| compound | space group | system | functional | remark | result |
|---|---|---|---|---|---|
| Li2BiNbO6 | #148 | - | revTPSS | doubtful: it includes the strain energy of another functional's geometry | formation energy -1.78 eV/atom |
| Ga2AlPAs2 | #156 | - | HSEsol | - | computed bandgap 1.86 eV |
| ordered NiSe0.5S0.5 | #187 | - | GGA-PBE | - | a 3.570 Å; unit cell dimension c 5.240 Å; mass per unit volume 6.560 g cm⁻³; average nearest-neighbor distance 2.428 Å; distance from sulfur to the closest atom in its first coordination shell 2.414 Å; distance from S to its farthest first-shell neighbor 2.414 Å |
| IrNiGeSi | #6 | - | GGA-PBEsol | - | mass per unit volume 10.53 g cm⁻³; average nearest-neighbor distance 2.372 Å; a 5.221 Å; lattice constant b 3.523 Å; unit cell dimension c 6.031 Å; lattice angle β of the conventional cell 90.12 deg |
| ordered GeS1.5Te0.5 | #156 | - | optB88-vdW | - | formation energy -0.26 eV/atom |
| Sc6InN7 | #71 | under 9 GPa pressure | DFT-LDA | - | a 3.124 Å; lattice constant b 4.407 Å; unit cell dimension c 21.78 Å; mass per unit volume 5.345 g cm⁻³; average nearest-neighbor distance 2.179 Å; distance from nitrogen to the closest atom in its first coordination shell 2.152 Å |
| RbScH4 | #119 | - | GGA-PBE | - | computed smallest direct gap 2.275 eV |
| ordered CuTa0.5Nb0.5O3 | #146 | in the Na2TaNbO6 lattice | GGA-PBE | - | computed bandgap 1.07 eV |
| Ti7V | #187 | +1% biaxial strain parallel to (0001) | MEAM (force field) | - | strain energy E_s 2.106 meV atom⁻¹; average in-plane stress (tensile positive) 1.950 GPa |
| rhombohedral Al4C3 | R-3m | +1.5% biaxial strain in the (0001) plane | SCAN | - | strain energy E_s 6.765 meV atom⁻¹; average in-plane stress (tensile positive) 6.374 GPa |
| Sr2AuGaO4 | #123 | in the Ca2AuGaO4 lattice | GGA-PBE | - | average nearest-neighbor distance 2.210 Å; average Sr-site bond length (8 nearest neighbors) 2.617 Å |
| GeSiN2O | #8 | +1.5% biaxial strain parallel to (001) | DFT-LDA | - | V/N 12.9 Å3/atom |
| Sr2RuNbO6 | P4/mmm | - | HSE | - | magnetic moment 0.12 μB/atom |
| InScO3 | #221 | - | GGA-PBE | - | density of electronic states g(E) within roughly 0.2 eV on either side of the Fermi level 0.547 states/eV per atom; G_VRH 38.26 GPa; E_Hill 104.1 GPa; stiffness matrix element C11 229.7 GPa; stiffness matrix element C12 71.20 GPa; stiffness matrix element C44 22.39 GPa |
| Sr4SbNbS8 | #12 | - | vdW-DF-C09 | doubtful: the average over energy may be far from the value at the Fermi level itself, and can even change the other way | density of electronic states g(E) within roughly 0.4 eV on either side of the Fermi level 0.193 states/eV per atom |
| In5GaSe6 | - | free-standing 2D crystal | GGA-PBEsol | - | computed bandgap 1.58 eV |